Formula & Case & Method & Remark & Zero-point energy change on sublimation [kJ mol⁻¹] \\
\hline
solid Ti(C7H13BN)Cl3 & molecular crystal, space group P21, 2 formula units per primitive cell & rev-vdW-DF2 & this method missed its lab check on differences between like compounds & -1.8 \\
solid Al(NH3)Cl3 & molecular crystal, space group Pbca, 8 formula units per primitive cell & rev-vdW-DF2 & this method missed its lab check on differences between like compounds & -2.5 \\
solid C2H4Cl6Ge2 (SMILES [Cl][Ge]([Cl])([Cl])[CH2][CH2][Ge]([Cl])([Cl])[Cl]) & molecular crystal, SG P21/c, 2 f.u./primitive cell, hypothetical packing modeled on the Si analog & rev-vdW-DF2 & this method missed its lab check on differences between like compounds & -1.5 \\
solid Co(iPr-amd)2 & molecular crystal, SG C2/c, 2 f.u./primitive cell, disordered structure treated as ordered & rev-vdW-DF2 & this method missed its lab check on differences between like compounds & -4.4 \\
solid C9H27PSi3 (SMILES C[Si](C)(C)P([Si](C)(C)C)[Si](C)(C)C) & 4 formula units per primitive cell of the P21/c molecular crystal & rev-vdW-DF2 & this method missed its lab check on differences between like compounds & -2.0 \\
solid Zn(C8H14NO2)2 (C8H14NO2 has SMILES CCCN=C(C)C=C([O-])OC) & 2 formula units per primitive cell of the P-1 molecular crystal & rev-vdW-DF2 & this method missed its lab check on differences between like compounds & -3.3 \\
the sublimation 1/2 Ta2I10(s) → TaI5(g) & molecular crystal, space group P-1, 1 formula unit per primitive cell, hypothetical packing copied from the Nb analogue & rev-vdW-DF2 & this method missed its lab check on differences between like compounds & -1.4 \\
the sublimation Ga2(NMe2)4(Me)2(s) → Ga2(NMe2)4(Me)2(g) & molecular crystal, space group P21/c, 4 formula units per primitive cell, an ordered model of a disordered crystal & rev-vdW-DF2 & this method missed its lab check on differences between like compounds & -2.8 \\
solid Dy(iPr-guan)3 & 2 formula units per primitive cell of the P-1 molecular crystal & rev-vdW-DF2 & this method missed its lab check on differences between like compounds & -4.1 \\
solid Ni(C4H10O2PS2)2 (C4H10O2PS2 has SMILES CCOP(=S)([S-])OCC) & 2 formula units per primitive cell of the P21/c molecular crystal & rev-vdW-DF2 & this method missed its lab check on differences between like compounds & -3.7 \\
solid Zn(C11H22N2OPS)2 (C11H22N2OPS has SMILES CC(C)P([S-])(=NC(=O)N1CCCC1)C(C)C) & 2 formula units per primitive cell of the P-1 molecular crystal & rev-vdW-DF2 & this method missed its lab check on differences between like compounds & -6.7 \\
solid Ni(C10H20N3S2)2 (C10H20N3S2 has SMILES CCN(CC)C(=S)N=C([S-])N(CC)CC) & 2 formula units per primitive cell of the P-1 molecular crystal & rev-vdW-DF2 & this method missed its lab check on differences between like compounds & -3.9 \\
sublimation reaction 1/4 Rh4F20(s) = RhF5(g) & 2 formula units per primitive cell of the P21/c molecular crystal & rev-vdW-DF2 & this method missed its lab check on differences between like compounds; a free molecule has an imaginary mode; a free molecule's electronic state is unsure & -6.9 \\
solid Fe(tBu-amd)2 & molecular crystal, space group Aea2, 2 formula units per primitive cell & rev-vdW-DF2 & this method missed its lab check on differences between like compounds & -5.9 \\
sublimation 1/2 Sb2Cl10(s) → Cl5Sb(g) (SMILES [Cl][Sb-]1([Cl])([Cl])([Cl])[Cl+][Sb-]([Cl])([Cl])([Cl])([Cl])[Cl+]1) & 4 formula units per primitive cell of the P21/c molecular crystal & rev-vdW-DF2 & this method missed its lab check on differences between like compounds & -2.3 \\
solid Cu(C7H11N2)(C5H12Si) (C7H11N2 has SMILES CC([NH-])=CC1=NCCC1, C5H12Si has SMILES C=C[Si](C)(C)C) & 4 formula units per primitive cell of the P21/c molecular crystal & rev-vdW-DF2 & this method missed its lab check on differences between like compounds & -3.3 \\
the sublimation Ga2(C8H18As)2(Et)4(s) → Ga2(C8H18As)2(Et)4(g) (C8H18As has SMILES CC(C)(C)[As-]C(C)(C)C) & molecular crystal, space group P2/c, 2 formula units per primitive cell, hypothetical packing copied from the In analogue & rev-vdW-DF2 & this method missed its lab check on differences between like compounds & -2.6 \\
solid Ni(C6H9O2)2 (C6H9O2 has SMILES CC(=O)C(C)=C(C)[O-]) & molecular solid, space group: P-1, formula units per primitive cell: 1 & rev-vdW-DF2 & this method missed its lab check on differences between like compounds; a free molecule has an imaginary mode & -5.3 \\
sublimation reaction 1/2 Mo2(O2CCF3)4(s) = MoC4F6O4(g) & molecular solid, space group: P-1, formula units per primitive cell: 1 & rev-vdW-DF2 & this method missed its lab check on differences between like compounds & -8.5 \\
the sublimation Zn2(S2CNEt2)4(s) → Zn2(S2CNEt2)4(g) & molecular crystal, space group P21/c, 2 formula units per primitive cell & rev-vdW-DF2 & this method missed its lab check on differences between like compounds & -6.7 \\
the sublimation 1/2 Al2(C2H7N2)2(Me)4(s) → AlC4H13N2(g) (C2H7N2 has SMILES CN(C)[NH-]) & molecular crystal, space group P-1, 1 formula unit per primitive cell, hypothetical packing copied from the Ga analogue & rev-vdW-DF2 & this method missed its lab check on differences between like compounds & -7.7 \\
crystalline Cr(CO)6 & orthorhombic molecular crystal, Pnma (No. 62), Z = 4 & rev-vdW-DF2 & this method missed its lab check on differences between like compounds & -3.4 \\
crystalline BBr3 & 2 formula units per primitive cell of the P63/m molecular crystal & rev-vdW-DF2 & this method missed its lab check on differences between like compounds & -1.2 \\
solid W(C3H6N2)(CO)5 (C3H6N2 has SMILES [C-]1=[NH+]CCN1) & 2 formula units per primitive cell of the P-1 molecular crystal & rev-vdW-DF2 & this method missed its lab check on differences between like compounds & -4.2 \\